DFT results

When GaGe3Ru4 [Im-3m, No. 229] is calculated with r2SCAN meta-GGA, the ⟨γ⟩_Wulff is 1.58 J/m², the flatness of the crystal's equilibrium form is 1, the elongation of the equilibrium crystal shape is 1, the sphericity of the Wulff shape is 0.93 and the formation energy of a 5 nm nanoparticle is -0.095 eV/atom.